Computed values

An O atom (bonded to 2 Ga and 1 Zn; 3.15 Å from the defect) at an O vacancy holding one H (charge +1; as H on metal; the missing O was bonded to 2 Ga and 1 Zn; nearest metals Ga at 1.7 Å, Zn at 1.8 Å, Ga at 3.0 Å, Zn at 3.3 Å and Ga at 3.5 Å) in amorphous Ga-Zn mixed oxide with a molar Ga-to-Zn ratio of 2:1 was studied in r2SCAN meta-GGA (remark: such values missed their lab check; a learned potential made the glass), where its NQCC C_Q for ¹⁷O equals 4.74 MHz and its asymmetry ηQ of the quadrupole coupling tensor equals 0.52.

Within LAK on r2SCAN geometries, an O atom (bonded to 1 In, 1 Ga and 1 Zn; 3.22 Å from the defect) at interstitial H (charge -1; as a hydroxyl; nearest metals Ga at 2.4 Å, In at 2.7 Å, Ga at 2.8 Å, Ga at 3.0 Å and Ga at 3.0 Å) in amorphous indium gallium zinc oxide with an atomic ratio of In:Ga:Zn = 3:2:1 (remark: such values missed their lab check; a learned potential made the glass; metals trap two of the electrons, and in HSE06 such forms are almost never as stable as charge +1) is found to have a NQCC C_Q for ¹⁷O of 4.61 MHz.

An O atom (bonded to 1 Ga and 2 Zn; 2.98 Å from the defect) at interstitial H (charge -1; as a hydroxyl; nearest metals Zn at 2.2 Å, Zn at 2.3 Å, Zn at 2.4 Å, Zn at 2.5 Å and Zn at 2.8 Å) in amorphous Ga-Zn mixed oxide with a molar Ga-to-Zn ratio of 1:1 was studied in r2SCAN meta-GGA (remark: such values missed their lab check; a learned potential made the glass; metals trap two of the electrons; includes a lasting rearrangement of the glass), where its NQCC C_Q for ¹⁷O equals 5.41 MHz and its asymmetry ηQ of the quadrupole coupling tensor equals 0.46.

An O atom (bonded to 2 In and 2 Zn; 3.74 Å from the defect) at interstitial H (charge +1; as a hydroxyl; nearest metals Zn at 2.5 Å, In at 2.6 Å, Zn at 2.6 Å, Zn at 2.6 Å and In at 3.0 Å) in amorphous In-Zn mixed oxide with a molar In-to-Zn ratio of 1:2 was studied in LAK on r2SCAN geometries (remark: such values missed their lab check; a learned potential made the glass; includes a lasting rearrangement of the glass), where its NQCC C_Q for ¹⁷O equals -2.80 MHz.

Within r2SCAN meta-GGA, an O atom (bonded to 3 Ga; 2.36 Å from the defect) at interstitial H (charge -1; as H on metal; nearest metals Ga at 1.7 Å, In at 1.9 Å, Ga at 2.8 Å, Ga at 3.0 Å and Ga at 3.0 Å) in amorphous indium gallium zinc oxide with an atomic ratio of In:Ga:Zn = 2:3:1 (remark: such values missed their lab check; a learned potential made the glass; usually not the lowest form at this charge) is found to have a NQCC C_Q for ¹⁷O of 5.24 MHz and an asymmetry ηQ of the quadrupole coupling tensor of 0.21.

An O atom (bonded to 1 In and 2 Ga; 3.60 Å from the defect) at an O vacancy holding one H (charge -1; as H on metal; the missing O was bonded to 1 In and 2 Ga; nearest metals Ga at 1.5 Å, In at 1.6 Å, Ga at 2.3 Å, Ga at 3.3 Å and In at 3.4 Å) in amorphous In-Ga mixed oxide with a molar In-to-Ga ratio of 1:2 was studied in HSE06 on r2SCAN geometries (remark: such values missed their lab check; a learned potential made the glass; metals trap two of the electrons, and in HSE06 such forms are almost never as stable as charge +1), where its NQCC C_Q for ¹⁷O equals 5.58 MHz.

Within r2SCAN meta-GGA, an O atom (bonded to 3 Ga; 2.65 Å from the defect) at an O vacancy (charge 0; the missing O was bonded to 3 Ga; nearest metals Ga at 1.5 Å, Ga at 1.6 Å, Ga at 2.3 Å, In at 3.5 Å and Ga at 3.7 Å) in amorphous In-Ga mixed oxide with a molar In-to-Ga ratio of 1:5 (remark: such values missed their lab check; a learned potential made the glass) is found to have a NQCC C_Q for ¹⁷O of 4.34 MHz and an asymmetry ηQ of the quadrupole coupling tensor of 0.82.

An O atom (bonded to 3 Ga; 2.68 Å from the defect) at an O vacancy with one H 3.9 Å away (charge +1; as H on metal; the missing O was bonded to 3 Ga; the metals nearest to the vacant site are Ga at 1.8 Å, Ga at 2.1 Å, Ga at 2.4 Å, Ga at 2.9 Å and Ga at 3.2 Å) in amorphous Ga-Zn mixed oxide with a molar Ga-to-Zn ratio of 5:1 was studied in LAK on r2SCAN geometries (remark: such values missed their lab check; a learned potential made the glass), where its NQCC C_Q for ¹⁷O equals 5.06 MHz.

An O atom (bonded to 1 In, 1 Ga and 1 Zn; 2.93 Å from the defect) at an O vacancy with one H 2.3 Å away (charge -1; as H on metal; the missing O was bonded to 1 In, 2 Ga and 1 Zn; the metals nearest to the vacant site are Ga at 1.6 Å, In at 1.7 Å, Ga at 2.5 Å, Zn at 2.6 Å and In at 3.7 Å) in amorphous In-Ga-Zn oxide (In:Ga:Zn = 1:2:1) was studied in HSE06 on r2SCAN geometries (remark: such values missed their lab check; a learned potential made the glass; metals trap two of the electrons, and in HSE06 such forms are almost never as stable as charge +1), where its NQCC C_Q for ¹⁷O equals 4.32 MHz.

An O atom (bonded to 1 Ga and 2 Zn at 1.86 to 1.92 Å) in amorphous In-Ga-Zn oxide (In:Ga:Zn = 2:1:3) (defect-free, quenched sample 3) was studied in HSE06 on r2SCAN geometries (remark: such values missed their lab check; a learned potential made the glass), where its NQCC C_Q for ¹⁷O equals 4.44 MHz.

Within r2SCAN meta-GGA, an O atom (bonded to 3 Ga at 1.80 to 1.96 Å) in Ga2O3 (amorphous) (pristine, quenched model 6) (remark: such values missed their lab check; a learned potential made the glass) is found to have a NQCC C_Q for ¹⁷O of 4.81 MHz and an asymmetry ηQ of the quadrupole coupling tensor of 0.61.

Within r2SCAN meta-GGA, an O atom (bonded to 3 In and 1 Ga; 2.79 Å from the defect) at an O vacancy (charge +2; the missing O was bonded to 4 In; nearest metals In at 2.3 Å, In at 2.3 Å, In at 2.5 Å, In at 2.7 Å and Ga at 3.8 Å) in amorphous In-Ga mixed oxide with a molar In-to-Ga ratio of 2:1 (remark: such values missed their lab check; a learned potential made the glass) is found to have a NQCC C_Q for ¹⁷O of -3.31 MHz and an asymmetry ηQ of the quadrupole coupling tensor of 0.46.

Within LAK on r2SCAN geometries, an O atom (bonded to 3 Ga and 1 Zn; 2.68 Å from the defect) at an O vacancy (charge +2; the missing O was bonded to 1 In, 1 Ga and 1 Zn; nearest metals Zn at 2.2 Å, In at 2.4 Å, Ga at 2.7 Å, Ga at 3.2 Å and Ga at 3.8 Å) in amorphous indium gallium zinc oxide with an atomic ratio of In:Ga:Zn = 1:4:1 (remark: such values missed their lab check; a learned potential made the glass) is found to have a NQCC C_Q for ¹⁷O of 2.67 MHz.

An O atom (bonded to 1 In and 2 Zn; 3.80 Å from the defect) at interstitial H (charge +1; as a hydroxyl; nearest metals Zn at 2.4 Å, Zn at 2.4 Å, In at 2.6 Å, Ga at 2.7 Å and In at 2.9 Å) in amorphous indium gallium zinc oxide with an atomic ratio of In:Ga:Zn = 5:1:6 was studied in r2SCAN meta-GGA (remark: such values missed their lab check; a learned potential made the glass), where its NQCC C_Q for ¹⁷O equals 4.84 MHz and its asymmetry ηQ of the quadrupole coupling tensor equals 0.23.

An O atom (bonded to 2 In and 2 Zn; 3.22 Å from the defect) at an O vacancy holding two H (charge 0; as one H on metal and a hydroxyl; the missing O was bonded to 3 In; nearest metals In at 2.0 Å, In at 2.2 Å, In at 2.3 Å, Zn at 3.0 Å and In at 3.2 Å) in amorphous InGaZnO4 was studied in LAK on r2SCAN geometries (remark: such values missed their lab check; a learned potential made the glass; includes a lasting rearrangement of the glass; the sign means little, as η is near 1), where its NQCC C_Q for ¹⁷O equals 1.72 MHz.

Within LAK on r2SCAN geometries, an O atom (bonded to 3 In; to 4 In without the defect; 2.61 Å from the defect) at an O vacancy (charge +2; the missing O was bonded to 4 In; nearest metals In at 2.3 Å, In at 2.4 Å, In at 2.5 Å, In at 2.8 Å and Zn at 3.4 Å) in amorphous In-Zn mixed oxide with a molar In-to-Zn ratio of 2:1 (remark: such values missed their lab check; a learned potential made the glass) is found to have a NQCC C_Q for ¹⁷O of 3.79 MHz.

Within r2SCAN meta-GGA, an O atom (bonded to 3 In; 2.86 Å from the defect) at an O vacancy (charge +2; the missing O was bonded to 3 In; nearest metals In at 2.5 Å, In at 2.6 Å, In at 2.6 Å, In at 3.4 Å and In at 3.4 Å) in amorphous In-Zn mixed oxide with a molar In-to-Zn ratio of 5:1 (remark: such values missed their lab check; a learned potential made the glass) is found to have a NQCC C_Q for ¹⁷O of 5.45 MHz and an asymmetry ηQ of the quadrupole coupling tensor of 0.20.

An O atom (bonded to 3 In and 1 Zn; 3.98 Å from the defect) at interstitial H (charge +1; as a hydroxyl; nearest metals In at 2.5 Å, Zn at 2.5 Å, In at 2.6 Å, In at 2.8 Å and In at 3.0 Å) in amorphous indium gallium zinc oxide with an atomic ratio of In:Ga:Zn = 4:1:1 was studied in HSE06 on r2SCAN geometries (remark: such values missed their lab check; a learned potential made the glass), where its NQCC C_Q for ¹⁷O equals -2.97 MHz.

Within HSE06 on r2SCAN geometries, an O atom (bonded to 4 Zn; 2.93 Å from the defect) at an O vacancy (charge +2; the missing O was bonded to 1 Ga and 3 Zn; nearest metals Zn at 2.3 Å, Zn at 2.4 Å, Zn at 2.7 Å, Ga at 3.0 Å and Ga at 3.5 Å) in amorphous Ga-Zn mixed oxide with a molar Ga-to-Zn ratio of 1:2 (remark: such values missed their lab check; a learned potential made the glass) is found to have a NQCC C_Q for ¹⁷O of 1.02 MHz.

An O atom (bonded to 2 Ga and 1 Zn; 3.64 Å from the defect) at interstitial H (charge -1; as a hydroxyl; nearest metals Zn at 2.5 Å, Zn at 2.5 Å, Zn at 2.6 Å, Zn at 2.6 Å and Zn at 2.9 Å) in amorphous Ga-Zn mixed oxide with a molar Ga-to-Zn ratio of 1:5 was studied in HSE06 on r2SCAN geometries (remark: such values missed their lab check; a learned potential made the glass; it may ionize in a larger cell; metals trap two of the electrons, and in HSE06 such forms are almost never as stable as charge +1; includes a lasting rearrangement of the glass), where its NQCC C_Q for ¹⁷O equals 5.51 MHz.